{"compound": "Li2CdSiS2Se2", "space_group": "Fmm2, #42", "method": "DFT-LDA", "remark": "doubtful: it includes the strain energy of another functional's geometry", "ΔE_f [eV per atom]": -0.9}
{"compound": "Hf3Br2Cl4", "space_group": "P3m1, #156", "method": "SevenNet-0+D3(BJ) (machine-learned potential)", "ΔE_f [eV per atom]": -1.6}
{"compound": "Ba4PbO5", "space_group": "I4/m", "method": "r²SCAN", "ΔE_f [eV per atom]": -2.4}
{"compound": "Pd4Co4Si3Ge", "space_group": "Pm, #6", "method": "PET-OMat-S (machine-learned potential)", "ΔE_f [eV per atom]": -0.4}
{"compound": "Ta5W4Ni", "space_group": "P4/mmm", "method": "GGA-PBEsol", "ΔE_f [eV per atom]": -0.1}
{"compound": "Pt7Ir", "space_group": "Fm-3m, #225", "method": "r²SCAN", "ΔE_f [eV per atom]": 0.0}
{"compound": "Y2Ni5Si2", "space_group": "P4/mmm, #123", "method": "HSE", "ΔE_f [eV per atom]": -0.6}
{"compound": "Fe4Co6MnPd5", "space_group": "P-1, #2", "method": "GGA-PBEsol", "ΔE_f [eV per atom]": 0.1}
{"compound": "Co6Ni2SiGe3", "space_group": "P3m1, #156", "method": "GGA-PBEsol", "ΔE_f [eV per atom]": -0.3}
{"compound": "RuZrN2", "space_group": "C2/m, #12", "method": "PET-OMat-S (machine-learned potential)", "ΔE_f [eV per atom]": -0.8}
{"compound": "ordered MgS0.5Te0.5", "space_group": "R3m, #160", "method": "r²SCAN", "ΔE_f [eV per atom]": -1.3}
{"compound": "Rh2Cu3", "space_group": "R-3m, #166", "method": "r²SCAN+rVV10", "ΔE_f [eV per atom]": 0.0}
{"compound": "SrIr3Al2", "space_group": "P6/mmm, #191", "method": "SevenNet-0 (machine-learned potential)", "ΔE_f [eV per atom]": -0.7}
{"compound": "CdMg5SSe5", "space_group": "P3m1, #156", "method": "HSE", "ΔE_f [eV per atom]": -1.3}
{"compound": "MgInAlSe4", "space_group": "I-4, #82", "method": "SevenNet-0 (machine-learned potential)", "ΔE_f [eV per atom]": -0.9}
{"compound": "Ta3WSeTe7", "space_group": "R3m, #160", "method": "OFR2", "remark": "doubtful: it includes the strain energy of another functional's geometry", "ΔE_f [eV per atom]": -0.3}